DFT results

* SiTe (Fm-3m, no. 225): r2SCAN+rVV10 mass density 5.42 g/cc, energy of cohesion 3.41 eV/atom, DOS at E_F 0.207 per eV per atom
* TiHg3Se2F6 (P-3m1, no. 164): r2SCAN+D4 magnetic moment 0.0 μB/atom